DFT results

HISS predicts that a (11-20) film of HfAgZn (about 9 Å thick) has a density of states within about 0.2 eV of the Fermi level of 0.667 states/eV per atom.
DFT-r2SCAN gives rhombohedral MoNi$_2$Si$_3$ (space group No. 160) a density of states within about 0.2 eV of the Fermi level of 0.452 states/eV per atom.
r2SCAN+rVV10 gives tetragonal NbNi$_2$Al$_5$ (space group No. 139) a density of states within about 0.2 eV of the Fermi level of 0.264 states/eV per atom.
DFT-r2SCAN predicts that the (100) surface of tetragonal Ba$_6$CaMg (space group No. 139) (thickness t = 6.4 Å) has a density of states within about 0.2 eV of the Fermi level of 1.086 states/eV per atom.
vdW-DF-cx gives the (001) surface of orthorhombic Sc$_2$SbS (space group No. 62) (thickness t = 13.1 Å) a density of states within about 0.2 eV of the Fermi level of 0.785 states/eV per atom.
DFT-HSE06 predicts that the (001) surface of tetragonal Nb$_2$W (space group No. 139) (thickness t = 9.7 Å) has a density of states within about 0.2 eV of the Fermi level of 0.819 states/eV per atom.
DFT-PBEsol predicts that tetragonal CoPdZn$_2$ (space group No. 123) has a density of states within about 0.2 eV of the Fermi level of 0.597 states/eV per atom and a mean Fermi velocity of 3.135 10⁵ m/s.
HISS predicts that the (010) surface of monoclinic Hf$_2$NiGeSi (space group No. 12) (thickness t = 7.7 Å) has a density of states within about 0.2 eV of the Fermi level of 0.527 states/eV per atom.
DFT-r2SCAN gives the (110) surface of monoclinic Ba$_3$Ga$_4$Si$_2$ (space group No. 12) (thickness t = 4.0 Å) (remark: doubtful: the average over energy may be far from the value at the Fermi level itself, and can even change the other way) a density of states within about 0.2 eV of the Fermi level of 0.592 states/eV per atom.
r2SCAN-L gives hexagonal Sc$_3$RhAl$_3$Sn$_2$ (space group No. 189) (remark: doubtful) a density of states within about 0.2 eV of the Fermi level of 0.317 states/eV per atom.
DFT-r2SCAN predicts that PtAgBi2 (space group P-3m1) has a density of states within about 0.2 eV of the Fermi level of 0.341 states/eV per atom and a mean Fermi velocity of 7.874 10⁵ m/s.
DFT-PBEsol predicts that the (10$\bar{1}$0) surface of hexagonal Mg$_3$PtGa$_3$Ge$_2$ (space group No. 189) (thickness t = 17.5 Å) has a density of states within about 0.2 eV of the Fermi level of 0.310 states/eV per atom.
DFT-r2SCAN predicts that the (11$\bar{2}$0) surface of rhombohedral Co$_2$PdNi$_4$ (space group No. 166) (thickness t = 6.3 Å) has a density of states within about 0.2 eV of the Fermi level of 0.969 states/eV per atom, a spin polarisation near the Fermi level of -70.28 % and a largest spin moment on one atom of 2.168 μB.
DFT-HSE06 predicts that tetragonal Ba$_3$Mg$_2$ (space group No. 123) has a density of states within about 0.2 eV of the Fermi level of 0.831 states/eV per atom.
DFT-r2SCAN predicts that the (11$\bar{2}$0) surface of rhombohedral NiTeS$_2$ (space group No. 166) (thickness t = 3.4 Å) has a density of states within about 0.2 eV of the Fermi level of 0.665 states/eV per atom.
DFT-HSE06 predicts that the (11-20) surface of TaNb3C2N2 (space group P-6m2) (4.5 Å film) has a density of states within about 0.2 eV of the Fermi level of 0.504 states/eV per atom.
r2SCAN+D3(BJ)-ATM+SOC predicts that the (111) surface of cubic Ca$_2$Rh (space group No. 225) (thickness t = 11.8 Å) has a density of states within about 0.2 eV of the Fermi level of 0.851 states/eV per atom.
DFT-PBEsol gives the (101) surface of tetragonal Ca$_5$Zn$_4$Ga (space group No. 123) (thickness t = 14.2 Å) a density of states within about 0.2 eV of the Fermi level of 0.688 states/eV per atom.
DFT-PBEsol gives a thin (11$\bar{2}$0)-oriented layer of BaLaAu$_4$ (approximately 7 Å thick, indexed in the ordered unit cell, with Cu on the outermost Au sites) a density of states within about 0.2 eV of the Fermi level of 0.574 states/eV per atom.
DFT-PBEsol predicts that the (11$\bar{2}$0) surface of trigonal Nb$_2$W$_3$Mo$_4$ (space group No. 164) (thickness t = 4.5 Å) has a density of states within about 0.2 eV of the Fermi level of 0.987 states/eV per atom.
DFT-HSE06 gives the (110) surface of C49 TiSi$_2$ (space group No. 63) (thickness t = 6.8 Å) (remark: doubtful) a density of states within about 0.2 eV of the Fermi level of 0.348 states/eV per atom.
DFT-r2SCAN predicts that a thin (101)-oriented layer of Mg$_2$Pt$_4$Pd$_2$B (slab thickness ca. 9 Å, Miller indices {111} referred to the underlying cubic lattice) (remark: doubtful) has a density of states within about 0.2 eV of the Fermi level of 0.520 states/eV per atom.
r2SCAN-L predicts that orthorhombic Ti$_4$FeNi (space group No. 65) has a density of states within about 0.2 eV of the Fermi level of 1.063 states/eV per atom.
r2SCAN+SOC gives the (100) surface of orthorhombic V$_4$NiGa (space group No. 65) (thickness t = 7.8 Å) a density of states within about 0.2 eV of the Fermi level of 0.973 states/eV per atom.
DFT-HSE06 predicts that the (110) surface of Ta3WMo2 (space group P4/mmm) (6.8 Å film) has a density of states within about 0.2 eV of the Fermi level of 0.811 states/eV per atom.
r2SCAN+rVV10 predicts that tetragonal Ni$_2$HfGe$_2$ (space group No. 129) has a density of states within about 0.2 eV of the Fermi level of 0.417 states/eV per atom.
DFT-PBEsol gives the (001) surface of FeCo4Ni7 (space group P-1) (12.0 Å film) a density of states within about 0.2 eV of the Fermi level of 1.113 states/eV per atom, a spin polarisation near the Fermi level of -70.74 % and a largest spin moment on one atom of 2.709 μB.
r2SCAN+SOC gives YRh2Sn (space group I4/mmm) a density of states within about 0.2 eV of the Fermi level of 0.378 states/eV per atom and a mean Fermi velocity of 5.666 10⁵ m/s.
WC gives the (100) surface of orthorhombic SrNiGe$_2$ (space group No. 65) (thickness t = 6.2 Å) a density of states within about 0.2 eV of the Fermi level of 0.574 states/eV per atom.
DFT-HSE06 gives cubic ScHfIrCo (space group No. 216) a density of states within about 0.2 eV of the Fermi level of 0.230 states/eV per atom, a spin polarisation near the Fermi level of 64.00 % and a largest spin moment on one atom of 1.710 μB.
mBEEF gives monoclinic Au$_3$In$_2$Bi$_2$ (space group No. 12) a density of states within about 0.2 eV of the Fermi level of 0.382 states/eV per atom.
DFT-HSE06 predicts that the (110) surface of cubic VMo (space group No. 221) (thickness t = 10.7 Å) has a density of states within about 0.2 eV of the Fermi level of 0.685 states/eV per atom.